Crystal	Symmetry	System	Functional	Remark	Result
Ti₂Pt₂GePb	R3m	-	rSCAN	-	volume per atom 19.1 Å³ per atom
MgZn2In2Se6	P1	-	r²SCAN	-	effective mass of electrons 0.17 m₀
Cd₂SnSiP₄	I4̄	-	PBEsol+D3	-	effective mass of electrons 0.12 m₀
Sc₂AlN₃	Cmcm	-	PET-OMat-S (machine-learned potential)	-	enthalpy of formation -1.63 eV per atom
WV₂Si₆	C222	-	HSE06	doubtful: it includes the strain energy of another functional's geometry	enthalpy of formation -0.47 eV per atom
VRh	Cmmm	+4.5% biaxial strain in the (100) plane	SevenNet-0 (machine-learned potential)	-	strain energy Es 31.45 meV/atom; mean in-plane normal stress in the tension-positive convention 8.354 GPa
CuAgZnSiSTe3	P1	+0.8% biaxial strain in the (001) plane	PBEsol	-	calculated minimum direct energy gap 0.246 eV
SrCaMgBiSb	Cmc2₁	-	LDA	-	effective mass of electrons 0.26 m₀
Nb₂Co₅Ni	Cmmm	-	MACE-MPA-0 (machine-learned potential)	-	enthalpy of formation -0.10 eV per atom
CaYSn₂	P4/mmm	-	HSEsol	-	frequency of the lowest Γ-point optical mode (negative values denote imaginary frequencies) 86.62 cm⁻¹
Ca₄AsPO	I4mm	-	vdW-DF	-	effective mass of electrons 0.31 m₀
FeIr₅	Cmmm	+2.4% uniaxial strain along [100]	LDA	-	calculated band gap 0.00 eV